{"compound": "tetragonal ordered La₃In₀.₈Al₀.₂", "space_group": "P4/mmm", "method": "r2SCAN", "calculated band gap [eV]": 0.00}
{"compound": "monoclinic MgSr₅", "space_group": "C2/m", "method": "r2SCAN", "calculated band gap [eV]": 0.00}
{"compound": "TlSrF3", "space_group": "R3c", "method": "HSE06", "calculated band gap [eV]": 5.50}
{"compound": "monoclinic Ag₃Br₂F₆Os", "space_group": "C2/m", "method": "HSE06", "calculated band gap [eV]": 1.97}